First-principles data

formula  space group  functional  computed bandgap energy [eV]  experiment
rhombohedral As3Ga8PSb4  R3m  r2SCAN  0.00  -
hexagonal cobalt monoboride  P63/mmc  HISS  0.00  CoB (Pnma): band gap 0 eV (a metal, no gap)